{"formula": "ordered Hf0.5Zr0.5O2", "sg": "Pc, no. 7", "case": "N interstitial (N_i), μ_tot(q = +5) = 0 μB, μ_tot(q = +4) = 1 μB, q = +5 in a metastable atomic configuration", "xc": "r2SCAN", "remark": "one charge is never the lowest (negative U); an unsure charge correction; one charge would lose its carrier to a band; a lower structure may be missing; such values missed their lab check", "effective phonon energy at charge +5, +5/+4 configuration coordinate [meV]": 33, "Franck–Condon shift dFC in charge state +4, from the geometry of charge state +5 [eV]": 1.46, "HR factor, q = +4, starting at the q = +5 geometry": 36, "effective phonon energy at charge +4, +5/+4 configuration coordinate [meV]": 36, "spectral width of the emission at T = 0 K (e⁻ capture, initial q = +5) [eV]": 0.48}
{"formula": "wurtzite GaN", "sg": "P63mc", "case": "Cd on Ga's site next to Zn on Ga's site, net spin 2 μB at charge 0 and 1 μB at charge -1", "xc": "HSE06", "remark": "such values missed their lab check", "effective phonon energy at charge 0, 0/-1 configuration coordinate [meV]": 27, "Franck–Condon shift dFC in charge state -1, from the geometry of charge state 0 [eV]": 0.40, "HR factor, q = -1, starting at the q = 0 geometry": 8.8, "effective phonon energy at charge -1, 0/-1 configuration coordinate [meV]": 35, "spectral width of the emission at T = 0 K (e⁻ capture, initial q = 0) [eV]": 0.36}
{"formula": "Ga1 In1 O4 Zn1", "sg": "P2/m, no. 10", "case": "Hf-O pair (Hf_In–O_i), cation-ordered model, 6-fold O-coordinated In site, mean neighbour distance 2.19 Å, spin moment 1 μB at charge +2 and 0 μB at charge +1", "xc": "r2SCAN", "remark": "one charge would lose its carrier to a band; such values missed their lab check", "effective phonon energy at charge +2, +2/+1 configuration coordinate [meV]": 22, "Franck–Condon shift dFC in charge state +1, from the geometry of charge state +2 [eV]": 1.18, "HR factor, q = +1, starting at the q = +2 geometry": 34, "effective phonon energy at charge +1, +2/+1 configuration coordinate [meV]": 31, "spectral width of the emission at T = 0 K (e⁻ capture, initial q = +2) [eV]": 0.54}